Calculated properties

amorphous HfO<sub>2</sub> film surface with an areal OH density of 6.7/nm², GeCl4 adsorbed, simulation cell cross-section 1.19 nm² by transition-state theory on rev-vdW-DF2//r2SCAN+rVV10 (remark: not checked against measurements; one patch of a glass that a learned potential made) → Arrhenius activation energy of molecular desorption (250 °C) 0.88 eV, log10 of the rate constant of molecular desorption in s⁻¹ (150 °C) 7.4, log10 of the rate constant of molecular desorption in s⁻¹ (250 °C) 9.4, log10 of the rate constant of molecular desorption in s⁻¹ (350 °C) 10.7, log10 of the rate constant of molecular desorption in s⁻¹ (450 °C) 11.7
W(110) with a (2×1) array of threefold-coordinated O adatoms at a coverage of 0.5 ML, bis(ethylcyclopentadienyl)ruthenium adsorbed on a full inhibitor layer of aniline (bound by aniline → C6H6N* + ½ H2; 3.5 per nm²), less one molecule per cell,, simulation cell cross-section 1.70 nm² by optB88-vdW//r2SCAN+rVV10 (remark: not checked against measurements) → molecular adsorption energy (negative if bound) -1.38 eV
amorphous SiO<sub>2</sub> film surface with an areal OH density of 4.1/nm², reaction O-H* + Ru(EtCp)(NC4H4) → O-Ru(NC4H4)* + EtCpH (Ru(EtCp)(NC4H4) = (ethylcyclopentadienyl)(pyrrolyl)ruthenium), 10 Pa gas pressure, 1.45 nm² cell by transition-state theory on HSE06-D3(BJ)//r2SCAN+rVV10 (remark: r2SCAN+rVV10 missed its lab check on sticking probabilities; a lower path may exist; an upper limit; one patch of a glass that a learned potential made; the adsorbed and transition states count from slightly different forms of the surface; the reference surface relaxed to a lower form; the slab has a lower form) → log10 of the net rate per site in s⁻¹, ignoring competing reactions (150 °C) -19.9, log10 of the net rate per site in s⁻¹, ignoring competing reactions (250 °C) -12.6, log10 of the net rate per site in s⁻¹, ignoring competing reactions (350 °C) -9.6, log10 of the net rate per site in s⁻¹, ignoring competing reactions (450 °C) -7.7
clean TiN(100), reaction RuCpEt(CO)2 → RuC9H10O2* (in which its C bonds to the surface's N; RuCpEt(CO)2 = dicarbonyl(cyclopentadienyl)(ethyl)ruthenium), 10 Pa gas pressure, 1.16 nm² cell by transition-state theory on optB88-vdW//r2SCAN+rVV10 (remark: r2SCAN+rVV10 missed its lab check on sticking probabilities; the saddle may be that of another motion) → log10 of the rate constant of the reaction from the adsorbed state in s⁻¹ (250 °C) 4.5